Computed values

Ca2Cu3Al2 [C2/m] by DFT (r2SCAN) -> imaginary part of the interband dielectric function at 0.5 eV 64, imaginary part of the interband dielectric function at 0.75 eV 39, imaginary part of the interband dielectric function at 1 eV 26, imaginary part of the interband dielectric function at 1.25 eV 19, imaginary part of the interband dielectric function at 1.5 eV 16, imaginary part of the interband dielectric function at 2 eV 10
vanadium oxide (VO2) [No. 12] by r2SCAN+U -> CBM effective mass 1.40 m_e
Sr-Ag-Zn-Al compound SrAgZn2Al [No. 44] by DFT (r2SCAN) -> reflectivity (450 nm) 62 %, reflectivity (550 nm) 73 %, reflectivity (633 nm) 69 %, reflectivity (650 nm) 70 %
Ba2ZnNpO6 [Fm-3m] by r2SCAN+U -> main component Vzz of the EFG tensor at Ba 0.00 ×10²¹ V/m², main component Vzz of the EFG tensor at Zn 0.029 ×10²¹ V/m², electric field gradient asymmetry η at the zinc nucleus 0.00, size of the Zn NMR quadrupolar coupling CQ 0.086 MHz, highest ν_NQR(Zn) 0.026 MHz, main component Vzz of the EFG tensor at O 3.88 ×10²¹ V/m²